{"compound": "silver", "space_group": "No. 225", "system": "freestanding 0.71-nm-thick (111)-oriented thin film, 3 atomic layers thick, top surface covered by an ordered hydrogen overlayer at 6.9 atoms nm⁻²", "method": "RPBE on rescaled r²SCAN geometries", "N(E_F) per atom of the conductor [states/(eV atom)]": 0.247}
{"compound": "Ir", "space_group": "Fm-3m", "system": "randomly placed Hf atoms on Ir sites, 2.9 per 100 lattice sites", "method": "LDA on PBEsol geometries", "density of states at the Fermi level [states/(eV atom)]": 0.87}